Simulation summary

Task: estimate the LAK on r2SCAN geometries result for an O atom (bonded to 2 In and 1 Ga; 2.65 Å from the defect) at interstitial H (charge +1; as a hydroxyl; nearest metals Ga at 2.3 Å, Ga at 2.4 Å, In at 2.8 Å, Ga at 3.0 Å and Ga at 3.0 Å) in a-InGaO (In:Ga = 1:2) (remark: such values missed their lab check; a learned potential made the glass; the sign means little, as η is near 1).
Answer: NQCC C_Q for ¹⁷O 4.63 MHz

Q: What does LAK on r2SCAN geometries give for an O atom (bonded to 1 Ga and 3 Zn; 2.95 Å from the defect) at interstitial H (charge -1; as H on metal; nearest metals Zn at 1.7 Å, Zn at 2.0 Å, Zn at 2.4 Å, Zn at 2.5 Å and Zn at 2.9 Å) in a-GaZnO (Ga:Zn = 1:5) (remark: such values missed their lab check; a learned potential made the glass; usually not the lowest form at this charge)?
A: The NQCC C_Q for ¹⁷O is -2.73 MHz.

Q: What does LAK on r2SCAN geometries give for an O atom (bonded to 2 In and 1 Ga; 3.26 Å from the defect) at an O vacancy (charge +2; the missing O was bonded to 2 In and 1 Ga; nearest metals Ga at 2.0 Å, In at 2.5 Å, In at 3.0 Å, In at 3.2 Å and Ga at 3.4 Å) in amorphous In-Ga oxide (In:Ga = 3:1) (remark: such values missed their lab check; a learned potential made the glass; includes a lasting rearrangement of the glass)?
A: The NQCC C_Q for ¹⁷O is 4.93 MHz.

Q: What does r²SCAN give for an O atom (bonded to 2 In and 2 Ga; 3.66 Å from the defect) at an O vacancy with one H 3.6 Å away (charge -1; as H on metal; the missing O was bonded to 3 In; the metals nearest to the vacant site are Ga at 1.7 Å, In at 1.7 Å, In at 2.3 Å, In at 3.1 Å and In at 3.1 Å) in amorphous In-Ga-Zn oxide (In:Ga:Zn = 3:1:1) (remark: such values missed their lab check; a learned potential made the glass; it may ionize in a larger cell; metals trap two of the electrons, and in HSE06 such forms are almost never as stable as charge +1)?
A: The NQCC C_Q for ¹⁷O is -3.14 MHz and the quadrupolar asymmetry parameter η<sub>Q</sub> is 0.34.

Q: What does LAK on r2SCAN geometries give for an O atom (bonded to 2 Ga and 1 Zn; 3.36 Å from the defect) (the lower in coupling of 2 such) at an O vacancy with two H 3.4 and 5.8 Å away (charge +2; as one H on metal and a hydroxyl; the missing O was bonded to 2 Ga and 1 Zn; the metals nearest to the vacant site are Ga at 1.7 Å, Ga at 2.0 Å, Zn at 2.2 Å, Ga at 3.3 Å and Zn at 3.4 Å) in a-GaZnO (Ga:Zn = 2:1) (remark: such values missed their lab check; a learned potential made the glass; includes a lasting rearrangement of the glass)?
A: The NQCC C_Q for ¹⁷O is 4.10 MHz.

Q: What does LAK on r2SCAN geometries give for an O atom (bonded to 3 In; 3.10 Å from the defect) at an O vacancy holding one H (charge -1; as H on metal; the missing O was bonded to 2 In and 1 Ga; nearest metals Ga at 1.9 Å, In at 2.2 Å, In at 2.3 Å, In at 3.0 Å and In at 3.6 Å) in a-InGaO (In:Ga = 2:1) (remark: such values missed their lab check; a learned potential made the glass; it may ionize in a larger cell; metals trap two of the electrons, and in HSE06 such forms are almost never as stable as charge +1; includes a lasting rearrangement of the glass)?
A: The NQCC C_Q for ¹⁷O is 5.72 MHz.

Task: estimate the LAK on r2SCAN geometries result for an O atom (bonded to 3 In; 3.40 Å from the defect) at an O vacancy with one H 2.8 Å away (charge -1; as H on metal; the missing O was bonded to 2 In and 1 Zn; the metals nearest to the vacant site are In at 1.8 Å, Zn at 1.9 Å, In at 2.5 Å, Zn at 2.7 Å and In at 3.6 Å) in a-InZnO (In:Zn = 5:1) (remark: such values missed their lab check; a learned potential made the glass; it may ionize in a larger cell; metals trap two of the electrons, and in HSE06 such forms are almost never as stable as charge +1; the sign means little, as η is near 1).
Answer: NQCC C_Q for ¹⁷O 3.00 MHz

Q: What does HSE06 on r2SCAN geometries give for an O atom (bonded to 2 In and 1 Zn; to 2 In, 1 Ga and 1 Zn without the defect; 2.26 Å from the defect) at an O vacancy (charge +2; the missing O was bonded to 3 In; nearest metals In at 2.3 Å, In at 2.4 Å, In at 2.5 Å, Zn at 3.2 Å and In at 3.4 Å) in amorphous 2:1:2 indium-gallium-zinc oxide (remark: such values missed their lab check; a learned potential made the glass; includes a lasting rearrangement of the glass)?
A: The NQCC C_Q for ¹⁷O is 5.93 MHz.